compound  space group  case  functional  remark  highest Γ-point phonon frequency [cm⁻¹]
TiSrBaS4  No. 11  -  DFT (PBEsol)  without LO-TO splitting  472
Ni2TiZrGe4  No. 99  at 10 GPa  r2SCAN meta-GGA  without LO-TO splitting  302